DFT results

O12SbY6 (R-3) by DFT (r2SCAN) -> cell volume per atom 13.6 Å³ per atom
Cu2La4O (I4/mmm) by DFT-PBEsol -> ΔHf -0.84 eV atom⁻¹
HfMgN4TiZn (P2/m), ε_biax = -1.2% in the (001) plane by B1WC -> computed energy band gap 1.76 eV
ordered Sc0.25Al0.75N (P3m1) by DFT (r2SCAN) -> cell volume per atom 11.4 Å³ per atom
Al3BaMg (I-4m2) by hybrid DFT (HSE06) -> density of states N(E) averaged over approximately EF ± 0.2 eV 0.285 states/eV per atom, GH 37.74 GPa, Young's modulus (Voigt–Reuss–Hill average) 89.55 GPa, single-crystal elastic constant C11 83.45 GPa, single-crystal elastic constant C12 27.52 GPa, single-crystal elastic constant C13 28.80 GPa
4H-CSi, ε_[11-20] = +2.4%, uniaxial by DFT (r2SCAN) -> total energy per atom referenced to zero strain 8.840 meV atom⁻¹, uniaxial stress σ (positive in tension) 11.32 GPa
H3Na2Rb (Immm) by DFT-PBEsol -> orientationally averaged effective hole mass (harmonic average) 1.716 m0, GH 12.69 GPa, Young's modulus (Voigt–Reuss–Hill average) 30.69 GPa, ν (Hill average) 0.209, aggregate compressional wave velocity VP 4.085 km/s
RbPtO6Cl (P312), -0.5% uniaxial strain along [0001] by DFT (r2SCAN) -> minimum optical phonon frequency ω_min at the Γ point (imaginary modes negative) 68.56 cm-1, average high-frequency dielectric constant 4.251, directionally averaged long-wavelength refractive index 2.062, birefringence (ne − no) -0.671
Be4Br6ICl (P1) by LAK -> electron effective mass 0.38 m0
D019 Fe3Sn by DFT (LDA) -> computed energy band gap 0.00 eV
TiTaMg2 (P4/mmm) by HISS -> cell volume per atom 19.5 Å³ per atom
AlSiTe3 (P-31m) by TASK -> computed energy band gap 2.14 eV
Ba2LaFeO6 (Fm-3m) by PBEsol+DMFT (remark: not the ground state) -> largest long-lived d-shell local moment in the paramagnetic state 2.935 Bohr magnetons, largest equal-time local magnetic moment of any d shell 3.191 Bohr magnetons
CsEuS2 (P6_3/mmc) by DFT-PBEsol (remark: without LO-TO splitting) -> highest optical phonon frequency at Γ 241 cm-1
hexagonal GeSb4Te7, ε_[11-20] = +1.5%, uniaxial by r2SCAN+rVV10 -> total energy per atom referenced to zero strain 1.341 meV atom⁻¹, uniaxial stress σ (positive in tension) 0.903 GPa
Ge4HfSb4Zr3 (I4mm) by r2SCAN+SOC -> ΔHf -0.62 eV atom⁻¹
Na3AsS4 (Pmn21), on the lattice of Ag3AsS4 by DFT-PBEsol -> minimum optical phonon frequency ω_min at the Γ point (imaginary modes negative) 44.97 cm-1
Ca6SeSTe4 (C2/m) by DFT (r2SCAN) -> computed smallest direct gap 2.054 eV
Se2Si (Ibam), pressure: 6 GPa by optB86b-vdW -> cell volume per atom 22.2 Å³ per atom
Al3IrNi2Y3 (P-62m) by PBEsol+DMFT -> largest long-lived d-shell local moment in the paramagnetic state 0.026 Bohr magnetons, largest equal-time local magnetic moment of any d shell 0.998 Bohr magnetons, m*/m_band 1.050
cubic O2Sn (Pa-3) by PBEsol+D3 -> minimum optical phonon frequency ω_min at the Γ point (imaginary modes negative) 72.90 cm-1
HfO4Sn (Cmmm), pressure: 9 GPa by hybrid DFT (HSE06) -> computed energy band gap 4.48 eV
ordered GaP0.75Sb0.25 (I-42m) by r2SCAN0 -> computed energy band gap 2.40 eV
As4GeHg2Sn (I-42m) by SevenNet-0 (machine-learned potential) -> cell volume per atom 28.5 Å³ per atom
LuSbO4 (P2/c), on the lattice of LuBiO4 by ωB97X -> computed smallest direct gap 8.516 eV
BaCa4Cd (P4/mmm), ε_biax = -1.5% in the (001) plane by DFT (LDA) -> density of states N(E) averaged over approximately EF ± 0.2 eV 1.337 states/eV per atom
Ta3W2Zr (P4/mmm) by PET-OMat-S (machine-learned potential) -> bulk elastic modulus 174 GPa
AsBa3H3Mg3N2 (R3) by hybrid DFT (HSE06) -> ΔHf -0.57 eV atom⁻¹
MgAl2O4 (Cmcm), +0.75% uniaxial strain along [100] by HSE06+BSE -> 589 nm refractive index with excitonic contributions included 1.805 [lab value: unstrained MgAl2O4 (spinel, Fd-3m): refractive index = 1.723 (at 589 nm)]
BaIn3Mg (I-4m2) by DFT-PBEsol (remark: without LO-TO splitting) -> highest optical phonon frequency at Γ 197 cm-1
Li3PSe4 (P-43m) by DFT-PBEsol -> cell volume per atom 30.3 Å³ per atom
AgS (C2/m) by DFT (r2SCAN) -> lattice parameter along the a axis 7.117 Å, b-axis lattice constant 3.613 Å, unit cell dimension c 6.609 Å, crystallographic density Dx 5.957 g/cm3, nearest-neighbor distance averaged over all atoms 2.447 Å, S–neighbour distance averaged over the 3 closest atoms 2.448 Å